Calculated properties

| crystal | case | theory | remark | assigned motion's contribution to the vibrational band [%] |
|---|---|---|---|---|
| clean Ir(111) surface | band of the rock of CH3 bonded to Si (mixed with the antisymmetric Si-C stretch of CH3 bonded to Si; the 2nd highest in wavenumber of 3 such; 2 modes per cell) at the reacting site after the step SiHMe3 → SiMe3* + H*, 1.0 nm² supercell | r²SCAN+rVV10 | the product may have lower forms | 54 |
| Si(100)-(2×1) with coadsorbed OH and H (one pair per dimer, all OH along one edge of the dimer row) | band of the rock of CH3 bonded to C (mixed with the C-C stretch of CH3 bonded to C; N-C stretch of CH2 bonded to C and N; the 2nd highest in wavenumber of 3 such; one mode per cell) at the reacting site after the step O-H* + Hf(NEtMe)4 → O-Hf(NEtMe)3* + HNEtMe, 1.2 nm² supercell | r²SCAN+rVV10 | the product may have lower forms | 21 |
| OH-terminated α-cristobalite SiO2(101) with 4.9 single Si-OH groups per nm² | band of the bend of SH bonded to Hf (mixed with the bend of OH bonded to Hf and Si; one mode per cell) at the reacting site after the step O-Hf(OMe)3* + H2S → O-Hf(OMe)2(SH)* + MeOH (earlier: Hf(OMe)4 monomer binds at O-H and loses OMe as MeOH), 1.6 nm² supercell | r²SCAN+rVV10 | the product may have lower forms; less sure, as it couples to atoms that were held | 47 |
| clean Mo(110) surface | band of the antisymmetric stretch of H bonded to Mo and Si (mixed with the symmetric stretch of H bonded to Mo and Si; 4 modes per cell) at the reacting site after the step Si2H6 → SiH3* + SiH3*, 1.1 nm² supercell | r²SCAN+rVV10 | the product may have lower forms | 58 |
| amorphous InGaZnO4 with 6.9 OH per nm² | band of the bend of OH bonded to Ga (mixed with the bend of OH bonded to two Zn; one mode per cell) at the reacting site before the step O-H* + O-SiH2(NEt2)* → (O)2SiH2* + HNEt2 (earlier: SiH2(NEt2)2 binds at O-H and loses NEt2 as HNEt2), 1.2 nm² cell | r²SCAN+rVV10 | one small patch, and a learned potential made the glass | 74 |
| (2×2)-O/Ru(0001), 0.25 ML in hcp hollow sites | band of the rock of CH3 bonded to C (mixed with the twist of CH2 bonded to C and Zn; the 3rd highest in wavenumber of 4 such; 3 modes per cell) at the reacting site after the step ZnEt2 → ZnEt* + Et*, 1.0 nm² supercell | r²SCAN+rVV10 | the product may have lower forms | 57 |
| clean Cu(111) surface | band of the rock of CH3 bonded to Si (mixed with the antisymmetric Si-C stretch of CH3 bonded to Si; the 2nd highest in wavenumber of 3 such; 2 modes per cell) at the reacting site after the step SiMe3(NMe2) → SiMe3* + NMe2*, 0.9 nm² supercell | r²SCAN+rVV10 | the product may have lower forms | 70 |